DFT results

At the PBEsol level, the (010) face of double perovskite MgLa2IrO6 (11.2 Å film) shows a work function of 4.52 eV.
At the r2SCAN level, zinc at the palladium position (ZnPd) (site 1 of 3) in Pd3Al [P4/mbm] (1 in 24) (remark: doubtful: the cells may differ in a second way, such as a distortion that only some of them made, so their differences needn't come from the stated change) shows a substitutional energy of -0.40 eV.
At the r2SCAN level, a neutral N interstitial in Sc5InN6 [Pmmm] (48-atom cell) shows a net spin magnetization integrated over the cell of 1 μB and a maximum local spin moment of 0.195 μB.
According to PET-OMat-S (machine-learned potential), a neutral Au vacancy in Sr2Pt3AuSi4 [P-4m2] (40-atom cell, from the pure elements) has a formation energy E_f of 1.03 eV.
According to vdW-DF-cx, a neutral Ru vacancy (next to 4 Al, 3 Ta and 1 Ti) in Ti2TaRu6Al3 [P-3m1] (36-atom cell) has a DOS within ~0.4 eV of EF of 0.650 states/eV per atom.
At the r2SCAN level, the (010) surface of MgPd6Ag5 [Cmmm] (6.0 Å film) (remark: doubtful) shows a DOS within ~0.2 eV of EF of 0.542 states/eV per atom.
At the optB88-vdW level, La3Pd5Si [C2/m] shows a DOS within ~0.4 eV of EF of 0.526 states/eV per atom.
At the vdW-DF-cx level, the (110) face of Sc4AgCu [P4/mmm] (9.1 Å film) shows a work function of 2.70 eV.
At the HSE03 level, silver at the ruthenium position (AgRu) in RuCoCu2 [P4/mmm] (1 in 9) shows a DOS within ~0.4 eV of EF of 0.487 states/eV per atom, a spin polarization near the Fermi level of -18.44 % and a maximum local spin moment of 2.257 μB.
At the r2SCAN level, a neutral Zn vacancy in RhCoZnAl [F-43m] (32-atom cell, from the pure elements) shows a formation energy E_f of 2.62 eV.
At the PBEsol level, rhenium at the silicon position (ReSi) (site 6 of 8) in 24R-silicon carbide [R3m] (4.17% Re) shows a maximum local spin moment of 0.377 μB.
According to PBEsol, ordered Mg0.5Hg0.25Zn0.25Se0.25S0.75 [Cm] has a cell volume per atom of 23.1 Å³ per atom.
At the r2SCAN level, lead at the copper position (PbCu) in K2CuNbS4 [Fddd] (1 in 4) shows a substitutional energy of 1.86 eV.
At the r2SCAN level, molybdenum at the iron position (MoFe) in LiLa2FeO6 [R-3] (1 in 4) (remark: not the ground state) shows a net spin magnetization integrated over the cell of 8 μB and a maximum local spin moment of 2.305 μB.
According to HSE06, the neutral lutetium self-interstitial (Lu_i) in LuF3 (lutetium fluoride) [Pm-3m] (32-atom cell) has a maximum host-atom displacement of 1.490 Å.
At the HISS level, the (11-20) face of BaPd2Au [R-3m] (6.9 Å film) shows a DOS within ~0.2 eV of EF of 0.261 states/eV per atom.